Calculated properties

Task: estimate the r2SCAN result for FeCoPtMn₅ (Pmm2, #25).
Answer: total magnetic moment per atom 2.42 μB per atom

Task: estimate the SevenNet-0 (machine-learned potential) result for ZrSi6C3Ge4 (Cm) (remark: doubtful: it relaxed to a cell whose proportions differ from the given one's by over 8%).
Answer: wavenumber of the lowest-lying optical phonon at the Brillouin zone centre (negative if imaginary) 40.56 cm-1

Task: estimate the MACE-MPA-0 (machine-learned potential) result for Cs₂LiIrO₆ (Fm-3m, #225).
Answer: atomic volume 16.5 A^3/atom

Q: What does GW (G0W0 from r2SCAN) give for ordered Cd₀.₁₂₅Hg₀.₃₇₅Zn₀.₅Se (P3m1, #156) (ε_biax = -1.6% in the (10-10) plane)?
A: The calculated direct band gap is 0.541 eV.

Q: What does SevenNet-0+D3(BJ) (machine-learned potential) give for orthorhombic SiS₂ (Ibam, #72) (ε_biax = -4.5% in the (010) plane)?
A: The energy difference ΔE with respect to the unstrained lattice is 15.09 meV per atom and the mean in-plane normal stress in the tension-positive convention is -2.366 GPa.

Q: What does PET-OMAD-S (machine-learned potential) give for Pb2ZnS2Se (Cmc21) (-1% biaxial strain in the (001) plane)?
A: The energy difference ΔE with respect to the unstrained lattice is 1.300 meV per atom and the mean in-plane normal stress in the tension-positive convention is -0.764 GPa.

Task: estimate the HSE06 result for MgY₂SiSe₆ (R-3, #148).
Answer: calculated direct band gap 1.346 eV

Task: estimate the PBEsol result for ordered AuCd₀.₅Zn₀.₅ (P4/mmm, #123) (initial structure: P4/mmm).
Answer: atomic volume 16.8 A^3/atom